Calculated properties

Q: What does DFT-r2SCAN give for Rb$_2$Au$_2$Zn intermetallic (space group Cmcm)?
A: The density is 6.35 g/cm³, the cohesive energy is 2.21 eV/atom and the states at Fermi level is 0.03 per eV per atom.

Q: What does DFT-PBEsol give for bismuth nickel telluride (BiNi$_5$Te$_3$) (space group Fm$\bar{3}$m)?
A: The density is 8.32 g/cm³ and the states at Fermi level is 0.90 per eV per atom.

Task: estimate the DFT-r2SCAN result for rubidium lead oxide (RbPb$_3$O$_6$) (space group C2/m).
Answer: density 6.39 g/cm³, cohesive energy 3.70 eV/atom and states at Fermi level 0.12 per eV per atom

Task: estimate the DFT-r2SCAN result for beryllium niobium nitride (Be$_3$NbN$_3$) (space group P$\bar{3}$m1).
Answer: density 4.84 g/cm³, energy above competing phases 36 meV/atom and cohesive energy 5.82 eV/atom

Task: estimate the r2SCAN+rVV10 result for RbInSe2 (space group R-3m).
Answer: density 5.25 g/cm³, energy above competing phases 72 meV/atom and cohesive energy 3.26 eV/atom

Q: What does r2SCAN+U give for KNiPO$_4$ (space group Pna2$_1$)?
A: The density is 3.26 g/cm³ and the energy above competing phases is 28 meV/atom.

Q: What does DFT-r2SCAN give for protactinium ruthenium hydride (PaRuH$_3$) (space group Cmcm)?
A: The density is 10.89 g/cm³, the energy above competing phases is 0 meV/atom, the cohesive energy is 4.33 eV/atom and the states at Fermi level is 0.53 per eV per atom.

Q: What does DFT-r2SCAN give for LuOCl (space group Pmmn)?
A: The density is 5.75 g/cm³, the energy above competing phases is 56 meV/atom and the cohesive energy is 6.11 eV/atom.

Task: estimate the DFT-PBE result for scandium titanium germanide (Sc$_3$Ti$_2$Ge$_3$) (space group P6$_3$/mcm).
Answer: density 5.06 g/cm³, energy above competing phases 5 meV/atom, cohesive energy 5.05 eV/atom and states at Fermi level 0.93 per eV per atom

Task: estimate the r2SCAN+rVV10 result for BaIBr (space group Pnma).
Answer: density 5.16 g/cm³, energy above competing phases -46 meV/atom and cohesive energy 4.09 eV/atom
Experiment gives BaIBr (Pnma) a density of 5.2 g/cm³ (single crystal, Eu-doped).

Q: What does r2SCAN+U give for magnesium indium titanium oxide (MgIn$_2$TiO$_6$) (space group Pmmn)?
A: The density is 5.55 g/cm³ and the energy above competing phases is 32 meV/atom.

Task: estimate the DFT-r2SCAN result for Sr$_2$Sb$_2$O$_2$Se$_3$ (space group C2/m).
Answer: density 5.29 g/cm³, energy above competing phases 6 meV/atom and cohesive energy 4.11 eV/atom